Calculated properties

We ran HSE on trigonal Hf2MoSiC4 (space group P3m1) (P3m1 order with 30% unlike pairs) and found that its computed electronic band gap is 0.00 eV.
When trigonal BaMnWO6 (space group P312) is calculated with r²SCAN, the length of lattice vector a is 5.123 Å, the unit cell dimension c is 5.730 Å, the density ρ is 6.021 g/cm³ and the mean nearest-neighbour distance is 1.992 Å.